When gaseous Ni(OMe) (name: methoxonickel) is calculated with binary-encounter-Bethe (BEB) theory on G0W0 levels//ωB97X-D3(BJ) (remark: not checked against measurements), the total cross section for ionization by electron impact at 8 eV is 0.00675 Å², the total cross section for ionization by electron impact at 10 eV is 0.279 Å², the total cross section for ionization by electron impact at 12 eV is 0.884 Å², the total cross section for ionization by electron impact at 15 eV is 1.86 Å², the total cross section for ionization by electron impact at 20 eV is 3.69 Å² and the total cross section for ionization by electron impact at 30 eV is 6.26 Å².

When gaseous YCp2(SiH3) (name: bis(cyclopentadienyl)(silyl)yttrium) is calculated with binary-encounter-Bethe (BEB) theory on Hartree-Fock orbitals with an ωB97M-V threshold (remark: not checked against measurements), the total cross section for ionization by electron impact at 8 eV is 0.106 Å², the total cross section for ionization by electron impact at 10 eV is 1.35 Å², the total cross section for ionization by electron impact at 12 eV is 3.52 Å², the total cross section for ionization by electron impact at 15 eV is 6.99 Å², the total cross section for ionization by electron impact at 20 eV is 13.4 Å² and the total cross section for ionization by electron impact at 30 eV is 22.3 Å².